[PET-MAD-S 1.6 (machine-learned potential)] Al1 As2 Sc1 in No. 166, Ge_{Al}, 1/7 substitution: substitutional energy = 1.41 eV
[LDA] K1 P4 Sc3 V1 in No. 215, neutral Vac_{K}, periodic cell with 36 atoms (remark: doubtful): D(E) averaged from about 0.4 eV below to about 0.4 eV above EF = 0.924 states/eV per atom
[PBEsol] Al2NP in P3m1: ΔHf = -0.70 eV per atom
[PBE] Al1 Ga2 O6 Sc1 in No. 146, neutral V_{Ga} (site 1 of 2), periodic cell with 40 atoms: total magnetic moment per cell = 2.998 μ_B, maximum site-projected spin moment = 0.441 μ_B
[r2SCAN] Li1 O2 V1 (11-20) surface in No. 166, 5.5-Å-thick slab: E_vac − EF = 3.37 eV
[PBEsol] Ge1 S1 Se1, neutral V_{Se} in a sheet, supercell of 36 atoms at an in-plane biaxial strain of -1% (remark: doubtful): total magnetic moment per cell = 0.435 μ_B, maximum site-projected spin moment = 0.012 μ_B
[r2SCAN] PtPb4 in P4/nbm, (100) surface, 10.0 Å film: D(E) averaged from about 0.2 eV below to about 0.2 eV above EF = 0.469 states/eV per atom
[LDA] Si11 Sn1 in No. 5 (remark: doubtful: it relaxed to a cell whose proportions differ from the given one's by over 8%): volume = 20.8 A^3/atom